ordered Si₀.₅Sn₀.₅ [P6₃mc], biaxially strained by +1% in the (0001) plane by HSE -> a 4.288 Å, c-axis lattice parameter 27.66 Å, ρ 4.427 g/cm³, mean nearest-neighbour (NN) spacing 2.606 Å, shortest Sn nearest-neighbour distance 2.602 Å, maximum first-shell Sn–neighbour separation r_max 2.619 Å
SrZn₂GeP [I4mm] by DFT-LDA -> DOS within ~0.2 eV of EF 0.216 states/eV per atom